According to r2SCAN+U, Ti2NbO5 (C2) has an enthalpy of formation of -3.05 eV/atom.
At the PBEsol+DMFT at 600 K with a fixed double counting level, Nb2Te (P4/nmm, #129) shows a magnetic-ion character at the poorer band edge in DMFT, set to 0 if gapless or if a wide band determines the gap of 0.00 %.
At the r2SCAN+U level, Bi4Fe2O9 (Pc, #7) shows a maximum on-site magnetic moment of 3.80 μB, a magnetisation μ_0M of 0.00 T and a ferromagnetic stabilization energy relative to the lowest competing magnetic order of -59 meV per magnetic atom.
According to DFT (r2SCAN), B20 FeGe (P2_13, #198) has an elastic shear modulus of 66 GPa and an E of 164 GPa.
According to DFT (r2SCAN), In2RuO5 (P-1) has a calculated E_g (direct) of 0.34 eV.
According to DFT (r2SCAN), MnRuO4 (I4_1md, #109) has an average volume per atom of 9.9 Å³/atom.
At the r2SCAN+DMFT at 600 K with a fixed double counting, paramagnetic level, ZrTiMn2Ge2 (P-62m) (double counting: fixed, bands: r2scan, kelvin: 600) shows a charge gap of the paramagnetic DMFT solution of 0.0 eV, a long-time local moment from DMFT of 1.73 μB and a DMFT instantaneous local magnetic moment of 2.56 μB.
As measured, SnWO4 (Pnna) has a band gap of 1.7 eV (α, orthorhombic). According to r2SCANh, SnWO4 (Pnna) has a calculated band gap E_g of 2.18 eV.